{"compound": "CuAl5", "space_group": "C2/m, monoclinic", "method": "MACE-MPA-0 (machine-learned potential)", "volume [Å³/atom]": 16}
{"compound": "CaZn3Se3Te", "space_group": "R3m, rhombohedral", "method": "DSH", "calculated band gap [eV]": 2.3}
{"compound": "BAl4Sb5", "space_group": "Cm, monoclinic", "method": "r2SCAN", "remark": "doubtful", "static dielectric constant": 12}
{"compound": "Hg2Zn4SeTe5", "space_group": "P3m1, trigonal", "method": "SOGGA", "lowest optical phonon at the zone centre (negative if imaginary) [cm⁻¹]": 18.20}
{"compound": "Zr2S2SeTe", "space_group": "P3m1, trigonal", "method": "rev-vdW-DF2", "lowest optical phonon at the zone centre (negative if imaginary) [cm⁻¹]": 26.00}
{"compound": "CuC2N3 (copper(I) dicyanamide)", "space_group": "Cmcm, orthorhombic", "system": "+1% biaxial strain parallel to (010)", "method": "HSE06+D3", "volume [Å³/atom]": 15}
{"compound": "In2Al2P3Bi", "space_group": "Amm2, orthorhombic", "method": "HISS", "calculated band gap [eV]": 1.0}
{"compound": "ZnAlB4", "space_group": "P6/mmm, hexagonal", "method": "TM", "volume [Å³/atom]": 9}
{"compound": "Ti2VBi", "space_group": "P4/mmm, tetragonal", "method": "PET-OMat-S (machine-learned potential)", "remark": "without LO-TO splitting", "highest zone-center phonon frequency [cm-1]": 253}
{"compound": "NbPdZn2", "space_group": "P4/mmm, tetragonal", "method": "r2SCAN+SOC", "formation energy [eV/atom]": -0.3}
{"compound": "TiCr5Ga2", "space_group": "P-4m2, tetragonal", "method": "PBEsol", "volume [Å³/atom]": 12}
{"compound": "Ge5SSe2Te2", "space_group": "I4mm, tetragonal", "method": "PBEsol", "remark": "doubtful: the gap is so narrow that the bands may be inverted", "hole mass (harmonic mean over directions) [m_e]": 0.078}
{"compound": "LaPdGa5", "space_group": "P4/mmm, tetragonal", "method": "PET-OMAD-S (machine-learned potential)", "formation energy [eV/atom]": -0.5}
{"compound": "CdZn2As2", "space_group": "R-3m, rhombohedral", "method": "r2SCAN+rVV10", "density [g/cm³]": 6.115, "mean distance to the nearest neighbour [Å]": 2.519, "lattice constant a [Å]": 4.045, "lattice constant c [Å]": 22.59, "mean distance from the Zn site to its 3 nearest neighbours [Å]": 2.407}
{"compound": "AuBiOTe", "space_group": "Cmme, orthorhombic", "system": "external pressure of 1.5 GPa", "method": "PET-MAD-S 1.6 (machine-learned potential)", "remark": "without LO-TO splitting", "highest zone-center phonon frequency [cm-1]": 381}
{"compound": "Sr2CaPbTe4", "space_group": "P2/m, monoclinic", "method": "r2SCAN", "formation energy [eV/atom]": -1.6}
{"compound": "In4Sb3Se", "space_group": "I-42m", "method": "PBEsol", "formation energy [eV/atom]": -0.1}
{"compound": "Ga2Sc2BN5", "space_group": "Imm2, orthorhombic", "method": "r2SCAN", "lowest optical phonon at the zone centre (negative if imaginary) [cm⁻¹]": -438.7}
{"compound": "Sr2LaRuO6", "space_group": "P-1, triclinic", "method": "LDA", "remark": "not the ground state", "net magnetic moment [μB/atom]": 0.3}
{"compound": "Cs2PoBr5Cl", "space_group": "I4mm", "method": "LDA", "remark": "doubtful", "hole mass (harmonic mean over directions) [m_e]": 1.180}
{"compound": "LaPdZnGe2", "space_group": "I-4m2", "method": "SevenNet-l3i5 (machine-learned potential)", "lowest optical phonon at the zone centre (negative if imaginary) [cm⁻¹]": -33.88}
{"compound": "YCu3Ga2", "space_group": "Cmmm", "method": "r2SCAN", "calculated band gap [eV]": 0.0}
{"compound": "KAg2YCl6", "space_group": "R-3, rhombohedral", "method": "G0W0+BSE", "binding energy of the lowest direct exciton [eV]": 1.270, "energy of the lowest bright exciton [eV]": 4.868, "refractive index at 589 nm with excitons": 1.742}
{"compound": "cubic Laves phase NbCr2", "method": "HSE06", "calculated band gap [eV]": 0.0}